Formula; Symmetry; System; Method; Result
Au4TiCu; Amm2; 1 + 1 superlattice; PBEsol; avg. distance from Ti to its 12 NNs 2.814 Å
HfTiCo₂B₆; #12; 2/2 superlattice; r2SCAN; "avg. distance from Ti to its 12 NNs 2.395 Å; avg. distance from Hf to its 12 NNs 2.424 Å"